## gallium nitride (GaN), As$_\text{N}$–Fe$_\text{Ga}$, charge 0, spin 5/2, about C3v symmetry, nucleus: As with 3 Ga at 2.27 Å and 1 Fe at 2.30 Å, part of the defect, 2.3 Å from the atom with the most spin
PBEsol on HSE06 geometries results
quadrupole coupling constant e²qQ/h of ⁷⁵As: -1.32 MHz
atomic spin population (Voronoi partitioning): 0.203 electrons

## gallium arsenide (GaAs), Be$_\text{Ga}$–V$_\text{As}$, charge -1, spin 1/2, about Cs symmetry, nucleus: As with 4 Ga at 2.44 to 2.49 Å, 2.49 Å from the atom with the most spin, mean of 2 alike
PBEsol on HSE06 geometries results
remark: this charge is never the stable one
quadrupole coupling constant e²qQ/h of ⁷⁵As: 28.2 MHz
atomic spin population (Voronoi partitioning): 0.055 electrons

## cubic diamond (carbon), As$_\text{C}$–C$_\text{i}$, charge +2, spin 1/2, about Cs symmetry, nucleus: As with 4 C at 1.78 to 1.82 Å, part of the defect, 2.35 Å from the atom with the most spin
r²SCAN on HSE06 geometries results
quadrupole coupling constant e²qQ/h of ⁷⁵As: 40.1 MHz
atomic spin population (Voronoi partitioning): 0.012 electrons